Simulation summary

[HSE06] ordered Zr3In0.5Al0.5 (No. 200): near-Fermi-level density of states (DOS, window half-width ≈ 0.4 eV) = 0.865 states/eV per atom
[r²SCAN] Zr2MoAu (P4/mmm), (110) surface, 7.2 Å film: surface formation energy = 1.87 J/m^2
[HSE06] Ca-Pd-Ag compound Ca3PdAg2 (No. 123), platinum incorporated on the palladium sublattice (PtPd), site fraction 1/4: near-Fermi-level density of states (DOS, window half-width ≈ 0.4 eV) = 0.467 states/eV per atom
[PET-OMat-S (machine-learned potential)] Sr-Pd-Cd compound Sr3Pd2Cd2 (No. 71): mean atomic volume = 30.0 Å^3/atom
[rVV10] N5S5Cl (No. 15), selenium incorporated on the chlorine sublattice (SeCl), site fraction 1/4: total spin magnetic moment of the cell = 1 μ_B, largest local magnetic moment (spin contribution) = 0.549 μ_B
[SevenNet-l3i5 (machine-learned potential)] ordered Mg0.5Zn0.5Zr2(110) slab (No. 123), 4.4 Å thick film: surface formation energy = 0.93 J/m^2
[WC] V-Cr-Fe-Ru compound V12Cr2FeRu (No. 139): E_form = -0.15 eV/atom
[PET-OMat-S (machine-learned potential)] CaBe2Ge2-type ThCo2P2(100) slab, 4.0 Å thick film: surface formation energy = 1.31 J/m^2
[r²SCAN] YbAl2Si2 (P-3m1), (11-20) surface, 16.5 Å film: work function φ = 3.86 eV
[PBEsol] TiHfCN (No. 123), neutral vacant titanium site (VTi), supercell of 32 atoms: near-Fermi-level density of states (DOS, window half-width ≈ 0.4 eV) = 0.238 states/eV per atom
[PBEsol] YRu2CP(100) slab (No. 63), 5.6 Å thick film: surface formation energy = 2.30 J/m^2
[HSE06] manganese telluride MnTe4 (No. 124) (remark: not the ground state): near-Fermi-level density of states (DOS, window half-width ≈ 0.4 eV) = 0.409 states/eV per atom, spin polarisation in the vicinity of the Fermi level = 53.02 %, largest local magnetic moment (spin contribution) = 4.031 μ_B
[HSE06] Sr-Pd-In compound SrPd6In6 (No. 12): near-Fermi-level density of states (DOS, window half-width ≈ 0.4 eV) = 0.410 states/eV per atom
[r2SCAN+SOC] Chevrel-phase LaMo6Se8, phosphorus incorporated on the selenium sublattice (PSe) (4-fold site), site fraction 1/16 (remark: doubtful: it includes the strain energy of another functional's geometry): energy of substitution = 1.05 eV
[BLYP] Ru-Pt-Cu-Al compound Ru2PtCuAl2 (No. 65): near-Fermi-level density of states (DOS, window half-width ≈ 0.2 eV) = 0.991 states/eV per atom
[HSE06] Ba2AuO2I (No. 166), neutral vacant gold site (VAu), supercell of 24 atoms: theoretical maximum bandgap in the neighbourhood of the Fermi energy = 3.049 eV, theoretical energy separation between the highest filled and lowest empty states = 0.114 eV, total spin magnetic moment of the cell = 1 μ_B, largest local magnetic moment (spin contribution) = 0.114 μ_B
[PBEsol] barium silver oxide BaAgO2 (No. 123), calcium incorporated on the barium sublattice (CaBa), 25% Ca doping: near-Fermi-level density of states (DOS, window half-width ≈ 0.4 eV) = 0.196 states/eV per atom
[HSE06] hafnium niobium oxide HfNb3O6 (No. 148), arsenic incorporated on the oxygen sublattice (AsO) (3-fold site), site fraction 1/24: theoretical maximum bandgap in the neighbourhood of the Fermi energy = 0.934 eV, theoretical energy separation between the highest filled and lowest empty states = 0.838 eV, total spin magnetic moment of the cell = 1 μ_B, largest local magnetic moment (spin contribution) = 0.206 μ_B
[rev-vdW-DF2] ScSb3Se4Te2 (No. 8): theoretical direct band gap = 0.794 eV
[HSE06] Pd2AsTe (P21/c): theoretical energy band gap = 0.00 eV
[PBEsol] magnesium lanthanum rhodium germanide MgLa2Rh3Ge4 (No. 115), potassium incorporated on the lanthanum sublattice (KLa), site fraction 1/8: energy of substitution = 3.08 eV
[r2SCAN+rVV10] CrNi14Ga (P4/mmm): near-Fermi-level density of states (DOS, window half-width ≈ 0.4 eV) = 1.105 states/eV per atom, spin polarisation in the vicinity of the Fermi level = -43.81 %, largest local magnetic moment (spin contribution) = 2.639 μ_B
[HSE06] BaScAsO5 (No. 15), neutral vacant arsenic site (VAs), supercell of 32 atoms: average outward displacement of the defect's nearest neighbors = 0.852 Å, maximum atomic displacement in the host lattice = 1.198 Å
[HSE06] Ti-Co-Ni compound Ti2Co3Ni (No. 166), molybdenum incorporated on the titanium sublattice (MoTi), site fraction 1/8 (remark: doubtful: it includes the strain energy of another functional's geometry): energy of substitution = -8.77 eV